PBE+SOC predicts that MoNbSe4 (space group P-6m2) has a N(E) within ~0.2 eV of E_F of 0.462 states/eV per atom. DFT-LDA predicts that trigonal HfN3TiZr (space group No. 156) (+3% equibiaxial strain in (0001)) has a N(E) within ~0.2 eV of E_F of 0.351 states/eV per atom. DFT (PBE) gives monoclinic Mo7Ta (space group No. 10) a N(E) within ~0.2 eV of E_F of 0.570 states/eV per atom. DFT-LDA predicts that trigonal CHfN2Nb2 (space group No. 156) (+3% equibiaxial strain in (0001)) has a N(E) within ~0.2 eV of E_F of 0.387 states/eV per atom, an E_strained − E_unstrained of 29.82 meV per atom and a mean in-plane stress (negative in compression) of 14.30 GPa. TPSS predicts that monoclinic Ni3PdSi4 (space group No. 6) has a N(E) within ~0.2 eV of E_F of 0.305 states/eV per atom. DFT (PBE) gives Na6GeS (space group P-6m2) a N(E) within ~0.2 eV of E_F of 0.277 states/eV per atom. PBE+SOC predicts that SrCd (space group Pm-3m) has a N(E) within ~0.2 eV of E_F of 0.735 states/eV per atom and a mean Fermi speed of 5.507 10⁵ m/s. SCAN predicts that trigonal Ag2AlAu (space group No. 156) (pressurized to 2.5 GPa) has a N(E) within ~0.2 eV of E_F of 0.185 states/eV per atom and a mean Fermi speed of 11.22 10⁵ m/s.